Compound & Space group & System & Method & Remark & Result \\
\hline
ordered Sc₂In₀.₅Al₀.₅ & P6̄m2, no. 187 & - & HSE12 & - & density of electronic states g(E) within roughly 0.2 eV on either side of the Fermi level 0.865 states/eV per atom \\
Sc₄As₃Se & Cmmm, no. 65 & - & r²SCAN & - & density of electronic states g(E) within roughly 0.2 eV on either side of the Fermi level 0.243 states/eV per atom \\
InPdO₂ & P6₃/mmc, no. 194 & - & MS2 & - & density of electronic states g(E) within roughly 0.2 eV on either side of the Fermi level 0.124 states/eV per atom \\
La2AgAu & R3m & - & LAK & - & density of electronic states g(E) within roughly 0.2 eV on either side of the Fermi level 1.346 states/eV per atom; mean carrier speed at the Fermi energy 1.867 10⁵ m/s \\
Co5Ir & C2/m & - & HSE & - & density of electronic states g(E) within roughly 0.2 eV on either side of the Fermi level 0.248 states/eV per atom; electron spin polarization in an energy window around E_F -17.16 %; maximum local spin moment 2.279 μB \\
ordered CaCuAs₀.₅Sb₀.₅ & P6̄m2, no. 187 & - & GGA-PBEsol & - & density of electronic states g(E) within roughly 0.2 eV on either side of the Fermi level 0.197 states/eV per atom; polycrystalline shear modulus in the Voigt-Reuss-Hill approximation 39.92 GPa; polycrystalline Young's modulus (Hill) 98.99 GPa; stiffness matrix element C11 155.8 GPa; stiffness matrix element C12 55.41 GPa; stiffness matrix element C13 32.69 GPa \\
SnAu₃NaTe₄ & P4̄3m, no. 215 & - & AM05+SOC & doubtful & density of electronic states g(E) within roughly 0.2 eV on either side of the Fermi level 0.547 states/eV per atom \\
TaSi & P2₁3, no. 198 & - & GGA-PBEsol & - & density of electronic states g(E) within roughly 0.2 eV on either side of the Fermi level 0.330 states/eV per atom \\
RuSbAs & Pmn2₁, no. 31 & constrained to the NiSbAs lattice & MS1 & - & density of electronic states g(E) within roughly 0.2 eV on either side of the Fermi level 0.676 states/eV per atom \\
SnGaYAl & Pmmm, no. 47 & - & WC & doubtful & density of electronic states g(E) within roughly 0.2 eV on either side of the Fermi level 0.322 states/eV per atom \\
ordered Hf₀.₅Ti₀.₅Al & P4/mmm, no. 123 & [001], [110] shear strain component = +3% & GGA-PBEsol & - & density of electronic states g(E) within roughly 0.2 eV on either side of the Fermi level 0.823 states/eV per atom; mean carrier speed at the Fermi energy 4.056 10⁵ m/s; E_strain 5.374 meV per atom; stress in shear 3.361 GPa \\
Y4Se3S & Pm-3m & - & GGA-PBEsol & doubtful: the k-mesh, or the interpolation on it, may be too coarse & density of electronic states g(E) within roughly 0.2 eV on either side of the Fermi level 0.448 states/eV per atom \\
SnAg₄Pt & C2/m, no. 12 & - & DFT-LDA & doubtful & density of electronic states g(E) within roughly 0.2 eV on either side of the Fermi level 0.303 states/eV per atom \\
Pd₈Te & I4/mmm, no. 139 & uniaxially strained by +1% along [001] & optB88-vdW & - & density of electronic states g(E) within roughly 0.2 eV on either side of the Fermi level 1.054 states/eV per atom \\
YLaCd₄ & F4̄3m, no. 216 & - & rSCAN & - & density of electronic states g(E) within roughly 0.2 eV on either side of the Fermi level 0.762 states/eV per atom \\
BaCrNiAs2 & I-4m2 & +3.6% biaxial strain in the (100) plane & r²SCAN & doubtful & density of electronic states g(E) within roughly 0.2 eV on either side of the Fermi level 0.376 states/eV per atom; electron spin polarization in an energy window around E_F 91.58 %; maximum local spin moment 2.968 μB; E_strain 22.17 meV per atom; average of the two in-plane principal stresses (tension taken as positive) 4.406 GPa \\